First-principles data

Compound  Case  Functional  Remark  Result
loss of one H atom from adsorbed CH$_3$CH$_2$CH$_2$ to the Ir(211) surface, leaving CH$_3$CH$_2$CH* and H*  -  RPBE//rev-vdW-DF2  -  intrinsic activation energy of the surface step, from the adsorbed reactant 0.12 eV
gaseous HfO(OH)2  name: dihydroxooxohafnium  binary-encounter-Bethe (BEB) theory on Hartree-Fock orbitals with an ωB97M-V threshold  not checked against measurements; Hartree-Fock's electronic state may differ from DFT's  total electron ionization cross section at 12 eV 0.346 Å²; total electron ionization cross section at 15 eV 1.27 Å²; total electron ionization cross section at 20 eV 3.17 Å²; total electron ionization cross section at 30 eV 5.91 Å²; total electron ionization cross section at 50 eV 8.39 Å²; total electron ionization cross section at 70 eV 9.24 Å²